Simulation summary

At the PBEsol level, the neutral Zn_Mo defect in Ba2 Mo1 O6 Zn1 (Fm3̄m) (40-atom supercell, elemental reference states) shows a defect formation energy of 9.38 eV.